DFT results

1. dried amorphous SiO2, with strained, exposed Si and 1.4 free OH per nm², reaction O-H* + GeCl4 → O-GeCl3* + HCl, 1.45 nm² cell, gas at 10 Pa: transition-state theory on rev-vdW-DF2//r2SCAN+rVV10 (remark: this method missed its lab check on sticking probabilities; one patch of a glass that a learned potential made; the slab has a lower form) log10 of the site-normalised net rate (s⁻¹) at 150 °C, parallel reactions not considered -7.2, log10 of the site-normalised net rate (s⁻¹) at 250 °C, parallel reactions not considered -5.9, log10 of the site-normalised net rate (s⁻¹) at 350 °C, parallel reactions not considered -5.0, log10 of the site-normalised net rate (s⁻¹) at 450 °C, parallel reactions not considered -4.4
2. a-Si3N4 slab terminated by NH2 (4.3 nm⁻²) and NH (4.3 nm⁻²), reaction Ru(tmm)(CO)3 → Ru(tmm)(CO)2* + CO (Ru(tmm)(CO)3 = tricarbonyl(trimethylenemethane)ruthenium) at a full inhibitor layer of benzoic acid (bound by PhCOOH + NH2* → C7H5O2* + NH3; 4.3 per nm²), less one molecule per cell,, supercell area 1.16 nm², p_gas = 10 Pa: transition-state theory on r2SCAN+rVV10 (remark: not checked against measurements; a higher saddle may lie on the way; from a constrained structure, not a true saddle; its edge-sharing tetrahedra may be unusually reactive; one patch of a glass that a learned potential made; the slab has a lower form; with estimated vibrations) log10 of the site-normalised net rate (s⁻¹) at 150 °C, parallel reactions not considered -30.5, log10 of the site-normalised net rate (s⁻¹) at 250 °C, parallel reactions not considered -24.7, log10 of the site-normalised net rate (s⁻¹) at 350 °C, parallel reactions not considered -20.8
3. bare Ru(0001), reaction Hf(NEtMe)4 → Hf(NEtMe)3* + NEtMe* (Hf(NEtMe)4 = tetrakis(ethylmethylamido)hafnium) at a full inhibitor layer of butylphosphonic acid (bound by BuPO3H2 → PC4H10O3* + ½ H2; 5.7 per nm²), 1.57 nm² cell, gas at 10 Pa: transition-state theory on rev-vdW-DF2//r2SCAN+rVV10 (remark: not checked against measurements; a surface atom is drawn up, over an unknown barrier; from a constrained structure, not a true saddle; the final products' energy is unknown; the reference layer relaxed to a lower form; the top may be a constrained point on the way into the layer; with estimated vibrations) log10 of the site-normalised net rate (s⁻¹) at 150 °C, parallel reactions not considered -82.5, log10 of the site-normalised net rate (s⁻¹) at 250 °C, parallel reactions not considered -68.1, log10 of the site-normalised net rate (s⁻¹) at 350 °C, parallel reactions not considered -58.2
4. amorphous Al2O3 with 7.2 OH/nm², reaction W(CO)6 → W(CO)5* + CO at a full inhibitor layer of aniline (bound by aniline + OH* → C6H6N* + H2O; 4.5 per nm²), supercell area 1.11 nm², p_gas = 10 Pa: transition-state theory on HSE06-D3(BJ)//r2SCAN+rVV10 (remark: not checked against measurements; from a constrained structure, not a true saddle; one patch of a glass that a learned potential made; the final products' energy is unknown; the slab has a lower form; with estimated vibrations) log10 of the site-normalised net rate (s⁻¹) at 150 °C, parallel reactions not considered -87.3, log10 of the site-normalised net rate (s⁻¹) at 250 °C, parallel reactions not considered -70.7, log10 of the site-normalised net rate (s⁻¹) at 350 °C, parallel reactions not considered -59.5